First-principles data

Formula, Space group, Theory, Computed band gap [eV]
SrCuPdGa2, I-4m2, PBEsol, 0.00